We ran PBEsol on V_{Cs}× in Cs₂NaInH₆ (space group #225) (40 atoms/cell) and found that its average nearest-neighbor outward relaxation at the defect site is 0.079 Å and its maximum host-atom displacement Δr_max is 0.143 Å.

When the (110) facet of LaYAg₂ (space group #123) (7.7 Å thick film) is calculated with PBEsol, the calculated Eg is 0.00 eV.